Simulation summary

At the r2SCAN+rVV10 shifted to the HSE06 gap level, rhombohedral TlPuBr₆ [No. 148] shows a calculated onset above band gap of 0.05 eV, an onset of direct absorption at 10 per μm of 1.70 eV, a direct absorption at 589 nm of 12 per μm and an efficiency of an ideal solar cell 0.5 μm thick by direct absorption of 31.0 %. At the r2SCAN shifted to the HSE06 gap level, orthorhombic Gd₂MnN₃ [No. 71] shows a calculated onset above band gap of 0.16 eV, an onset of direct absorption at 10 per μm of 1.35 eV, a direct absorption at 589 nm of 25 per μm and an efficiency of an ideal solar cell 0.5 μm thick by direct absorption of 27.6 %. According to r2SCAN+rVV10 shifted to the HSE06 gap, orthorhombic K₈P₂Po [No. 71] has a calculated onset above band gap of 0.25 eV, an onset of direct absorption at 10 per μm of 2.18 eV, a direct absorption at 589 nm of 9.0 per μm and an efficiency of an ideal solar cell 0.5 μm thick by direct absorption of 26.7 %. According to r2SCAN shifted to the HSE06 gap, monoclinic Ca₂CuP [No. 11] has a calculated onset above band gap of 0.43 eV, an onset of direct absorption at 10 per μm of 1.35 eV, a direct absorption at 589 nm of 43 per μm and an efficiency of an ideal solar cell 0.5 μm thick by direct absorption of 1.1 %. According to r2SCAN+rVV10 shifted to the HSE06 gap, Cs3TlHg2Br8 [P-3m1] has a calculated onset above band gap of 0.55 eV, an onset of direct absorption at 10 per μm of 3.07 eV, a direct absorption at 589 nm of 0.00 per μm and an efficiency of an ideal solar cell 0.5 μm thick by direct absorption of 3.2 %. According to r2SCAN+rVV10 shifted to the HSE06 gap, tetragonal RbMg₄Sb₃ [No. 123] has a calculated onset above band gap of 1.08 eV, an onset of direct absorption at 10 per μm of 2.81 eV, a direct absorption at 589 nm of 0.72 per μm and an efficiency of an ideal solar cell 0.5 μm thick by direct absorption of 13.5 %. According to r2SCAN+rVV10 shifted to the HSE06 gap, Rb4ZnBi2 [R-3m] has a calculated onset above band gap of 0.63 eV, an onset of direct absorption at 10 per μm of 2.24 eV, a direct absorption at 589 nm of 7.3 per μm and an efficiency of an ideal solar cell 0.5 μm thick by direct absorption of 17.5 %. At the r2SCAN shifted to the HSE06 gap level, tetragonal Gd₂Cu₂O₂TeSe [No. 99] shows a calculated onset above band gap of 0.25 eV, an onset of direct absorption at 10 per μm of 3.06 eV, a direct absorption at 589 nm of 0.41 per μm and an efficiency of an ideal solar cell 0.5 μm thick by direct absorption of 17.3 %. According to r2SCAN shifted to the HSE06 gap, LiEu4(CN2)3I3 [P63/mmc] has a calculated onset above band gap of 0.07 eV, an onset of direct absorption at 10 per μm of 2.94 eV, a direct absorption at 589 nm of 0.00 per μm and an efficiency of an ideal solar cell 0.5 μm thick by direct absorption of 15.3 %. At the r2SCAN shifted to the HSE06 gap with spin–orbit coupling level, monoclinic FePtSb₆ [No. 12] shows a calculated onset above band gap of 0.07 eV, an onset of direct absorption at 10 per μm of 1.44 eV, a direct absorption at 589 nm of 45 per μm and an efficiency of an ideal solar cell 0.5 μm thick by direct absorption of 10.3 %. According to r2SCAN shifted to the HSE06 gap, monoclinic RhF₃ [No. 15] has a calculated onset above band gap of 0.10 eV, an onset of direct absorption at 10 per μm of 2.54 eV, a direct absorption at 589 nm of 0.00 per μm and an efficiency of an ideal solar cell 0.5 μm thick by direct absorption of 12.6 %. According to r2SCAN+rVV10 shifted to the HSE06 gap, orthorhombic CsAg₂PSe₄ [No. 23] has a calculated onset above band gap of 1.03 eV, an onset of direct absorption at 10 per μm of 3.30 eV, a direct absorption at 589 nm of 0.20 per μm and an efficiency of an ideal solar cell 0.5 μm thick by direct absorption of 9.3 %.